| crystal | space group | functional | remark | ΔH$_{f}$ [eV/atom] |
|---|---|---|---|---|
| W2Mo2S7Se | P3m1 | LDA | doubtful: it includes the strain energy of another functional's geometry | -1.00 |
| sodium lithium cadmium chloride NaLi$_{5}$CdCl$_{8}$ | Immm | GGA-PBE | - | -1.69 |
| ordered Sn$_{0.375}$Ge$_{0.125}$Si$_{0.5}$C | R3m | PET-OMat-S (machine-learned potential) | - | 0.33 |
| TaPO | P21/c | r²SCAN | doubtful: it includes the strain energy of another functional's geometry | -1.53 |